Simulation summary

PBE+D3(BJ) gives orthorhombic ReW2TaSe8 in Pmm2 (uniaxial [001] strain of -0.8%) an electronic density of states near the Fermi level (within about 0.4 eV) of 0.377 states/eV per atom, a spin polarization near E_F of 4.68 %, an energy relative to the unstrained structure of 0.552 meV/atom and an axial stress under uniaxial loading (tensile positive) of -1.196 GPa.
PBE gives trigonal AlGaInP3 in P3m1 (uniaxial [1-100] strain of -1.5%) (remark: without LO-TO splitting) a highest-frequency Γ mode without LO–TO splitting of 423 cm⁻¹.
PET-OMat-S (machine-learned potential) gives full-Heusler AlCo2Cr (biaxially strained by +1.6% in the (001) plane) a mean atomic volume of 11.8 Å3/atom.
As measured, unstrained GaSb (cubic, F-43m) has a band gap of 0.7 eV (300 K). GW (G0W0@PBE) gives zinc-blende GaSb in F-43m (-1.6% uniaxial strain along [001]) a computed E_gap of 0.92 eV.
SevenNet-0 (machine-learned potential) predicts that Co3Fe in C2/m (-1.2% biaxial strain in the (001) plane) has an energy relative to the unstrained structure of 1.716 meV/atom and a mean in-plane stress (negative in compression) of -2.095 GPa.
PBE gives orthorhombic Pb2SSe in Pmmn (remark: doubtful) an electron band mass of 0.14 m_0.
PET-OMAD-S+D3(BJ) (machine-learned potential) gives BiSb3Se4Te2 in R3m (remark: without LO-TO splitting) a highest-frequency Γ mode without LO–TO splitting of 200 cm⁻¹.
PET-OMAD-S (machine-learned potential) gives monoclinic Nb8CN7 in C2/m (uniaxial [100] strain of +1%) a mean atomic volume of 10.5 Å3/atom.
PBEsol predicts that cotunnite (plumbous chloride) (uniaxial [100] strain of -0.8%) has an energy relative to the unstrained structure of 0.159 meV/atom and an axial stress under uniaxial loading (tensile positive) of -0.248 GPa.
CHGNet 0.3.0 (machine-learned potential) predicts that cubic Al3GaN4 in P-43m (shear strain of +1.8% between the [001] and [110] directions) (remark: without LO-TO splitting) has a highest-frequency Γ mode without LO–TO splitting of 640 cm⁻¹.
Measurements on unstrained MgO (cubic, Fm-3m) find a band gap of 7.5 eV. B3LYP gives MgO in Fm-3m (-3% uniaxial strain along [111]) a computed E_gap of 6.69 eV.
Experiment gives unstrained BaTiO3 (P4mm) a size of the birefringence of 0.097 (single crystal, at 450 nm). PBEsol predicts that tetragonal barium metatitanate in P4mm ((001) in-plane biaxial strain of +1.5%, no out-of-plane cell relaxation) (remark: doubtful) has a linear birefringence (e-ray index minus o-ray index) of -0.138.
MACE-MPA-0 (machine-learned potential) gives tetragonal PbSnGe2 in P-4m2 ([100] axis strained by +1.5%, remaining dimensions unchanged) an energy relative to the unstrained structure of 1.206 meV/atom and an axial stress under uniaxial loading (tensile positive) of 0.825 GPa.
MACE-MPA-0 (machine-learned potential) gives orthorhombic AlB2N3 in Fmm2 (remark: doubtful: it includes the strain energy of another functional's geometry) a formation energy from the elements of -1.05 eV per atom.
PBEsol gives CrFeAl2Ge2 in P-4m2 (+2% biaxial strain in the (100) plane) an electronic density of states near the Fermi level (within about 0.2 eV) of 0.467 states/eV per atom, a spin polarization near E_F of -33.63 %, a largest local magnetic moment (spin contribution) of 1.849 μ_B, an energy relative to the unstrained structure of 8.766 meV/atom and a mean in-plane stress (negative in compression) of 4.767 GPa.
PET-OMAD-S (machine-learned potential) predicts that tetragonal Al2CuNi in P4/mmm has a mean atomic volume of 12.3 Å3/atom.